First-principles data

* P hopping along O-Si⁴⁺-O in amorphous SiO2, model A (around 79: Si-O-Si 137° and 138°): r²SCAN (CP2K, relaxed) migration energy barrier 1.23 eV
* Si²⁺–O–Si⁴⁺ diffusion path of B across bridge #22 (151° angle at O) at the model B Si(001)–SiO$_2$ interface for the q = +1 charge state: PET-MAD (a learned potential) migration energy barrier 1.22 eV
* Si diffusion step along Si⁰–Si²⁺–O in SiO$_2$/Si(110) interface model D (entry 5, d(Si–Si) = 2.35 Å, ∠Si–O–Si = 123°) at strain ε = -0.1%: HSE06 (CP2K, on relaxed structures) migration energy barrier 0.37 eV
* Ge hop via Si2+–O–Si3+ (Si(110)/SiO$_2$ interface, model D, crossing 12, θ(Si–O–Si) = 134°): HSE06 (CP2K, on relaxed structures, arrangements: 3, test path: True) migration energy barrier 0.71 eV
* O–Si⁴⁺–O pathway for oxygen migration around site 23 of the SiO$_2$/Si(110) interface (model A, Si–O–Si bridge angles of 142° and 121°): hybrid DFT (HSE06) migration energy barrier 1.43 eV
* S jump across Si⁴⁺ from O to substitutional S on the O site in amorphous SiO$_2$ model E (site 31, Si-O-Si bond angles of 120° and 120°): r²SCAN (CP2K, relaxed, arrangements: 3, test path: True) migration energy barrier 1.27 eV
* Sb migration along the Si⁰-Si²⁺-O path at the Si(110)/SiO$_2$ interface (model C, entry 46, Si-Si bond length 2.36 Å, Si-O-Si bond angle 141°): PET-MAD (a learned potential) migration energy barrier 0.33 eV
* As diffusion via the Se-Si¹⁺-O pathway (Se substituting for Si⁰) at the SiO$_2$/Si(110) interface (model A, -1.2% strain, entry 27, d(Si-Si) = 2.33 Å, ∠Si-O-Si = 143°): HSE06 (VASP, on a learned potential's structure, mesh: 2, spin orbit: False) migration energy barrier 0.59 eV
* lithium diffusion via the O–Si⁴⁺–O path around site 30 (∠Si–O–Si = 153° and 157°) in Si(001)/SiO$_2$ interface model B with a net charge of +1: r²SCAN (CP2K, relaxed, arrangements: 3, test path: True) migration energy barrier 0.25 eV
* Se hopping along O-Si⁴⁺-O at a Si(001)/SiO2 interface, model A (around 22: Si-O-Si 148° and 130°): hybrid DFT (HSE06) migration energy barrier 0.67 eV
* Pb migration along the O–Ge–O path (Ge substituting for Si⁴⁺) at the Si(001)/SiO$_2$ interface (model A, around site 8, Si–O–Si angles of 134° and 125°): HSE06 (VASP, on relaxed structures, arrangements: 3, test path: True) migration energy barrier 0.25 eV
* H jump along Si(0)-Si(+1)-O (entry 16, Si-Si distance 2.34 Å, Si-O-Si angle 139°) in model A of the Si(001)-SiO$_2$ interface with a net charge of +1: HSE06 (VASP, on relaxed structures, arrangements: 3, test path: True) migration energy barrier 1.41 eV
* As jump along Si(0)-Si(2+)-O in model A of the SiO$_2$/Si(110) interface (entry 66, with Si-Si bond length 2.34 Å and Si-O-Si bond angle 151°): hybrid DFT (HSE06) migration energy barrier 1.44 eV
* gallium migrating along Si⁰-Si²⁺-O (entry 32, with 2.33 Å Si-Si bond and 138° Si-O-Si angle) at the model E interface between (110) silicon and SiO$_2$: HSE06 (VASP, on relaxed structures, hybrid on mesh: True, test path: True) migration energy barrier 0.53 eV
* As hopping along Si²⁺-NH(for O)-Si⁴⁺ at a rough Si(001)/SiO2 interface (across 6: Si-O-Si 132°): HSE06 (CP2K, on relaxed structures, arrangements: 3, mesh: 1, test path: True) migration energy barrier 1.67 eV